| Crystal | Case | Theory | Remark | Result |
|---|---|---|---|---|
| a free-standing (001) film of 6 cation layers cut from monoclinic (P21/c) ZrO2 | 2×1 cell, bare, doped with 1 Ta for Zr and 1 N for O per 54 Å² cell, dopants in the outermost cation layer | r²SCAN on r²SCAN+rVV10 geometries | not checked against measurements | solution energy (taking up monoclinic TaON and giving off monoclinic ZrO2) -0.138 eV per Ta; change on doping in the vacuum-level step (face near the dopants minus far face) -0.26 eV |
| a free-standing (001) film of 6 cation layers cut from polar orthorhombic (Pca21) Hf0.5Zr0.5O2 | polar axis c, Hf and Zr in alternate planes, 1×2 cell, with 2 × (OH⁻ added on the positive face and H⁺ added on the negative face), doped with 1 Ta for Hf and 1 N for O per 53 Å² cell, dopants in the middle layers | PBEsol on r²SCAN+rVV10 geometries | not checked against measurements | solution energy (taking up monoclinic TaON and giving off monoclinic HfO2) 0.504 eV per Ta |